Calculated properties

| formula | space group | theory | B0 [GPa] |
|---|---|---|---|
| CdZn4SSe4 | No. 119 | DFT-PBEsol | 64 |